| Formula | Symmetry | Method | Remark | Result |
|---|---|---|---|---|
| PdPt2RhSe4I2F2 | No. 6 | rev-vdW-DF2 | - | energy above competing phases 68 meV/atom; states at Fermi level 0.24 per eV per atom |
| NaCuHgHfO4 | P2/m | HSE06 | - | energy above competing phases 54 meV/atom |
| Ba5PbBi6O17F | No. 1 | r2SCAN | with spin-orbit coupling | energy above competing phases 45 meV/atom |
| Sn2GeO6 | No. 60 | r2SCAN | - | energy above competing phases 49 meV/atom; cohesive energy 4.85 eV/atom |